Computed values

Within DFT (PBE), the Ce-Ga-Al compound CeGa2Al2 in No. 139 is found to have a lattice parameter a of 4.190 Å, a cell length c of 11.26 Å, a density ρ of 5.605 g/cm^3 and a mean NN distance of 2.691 Å. Within DFT (PBE), Ti2Ir3Pt3B2 (titanium iridium platinum boride) in No. 99 (6 GPa) is found to have a lattice parameter a of 3.887 Å, a cell length c of 9.415 Å, a density ρ of 14.93 g/cm^3, a mean NN distance of 2.179 Å, a shortest center-to-vertex distance in the Ir coordination polyhedron of 1.958 Å and a maximum first-shell Ir–neighbour separation r_max of 2.104 Å. HfCoNi2Si4 (hafnium cobalt nickel silicide) in No. 6 (20 GPa) was studied in DFT (PBEsol), where its lattice parameter a equals 5.080 Å, its lattice parameter b equals 3.617 Å, its cell length c equals 5.158 Å, its density ρ equals 8.387 g/cm^3, its mean NN distance equals 2.272 Å and its shortest center-to-vertex distance in the Si coordination polyhedron equals 2.168 Å. La3FeAl2O9 (lanthanum iron aluminum oxide) in No. 65 was studied in DFT (PBEsol), where its lattice parameter a equals 5.346 Å, its lattice parameter b equals 16.04 Å, its cell length c equals 3.754 Å, its density ρ equals 6.916 g/cm^3 and its mean NN distance equals 2.034 Å.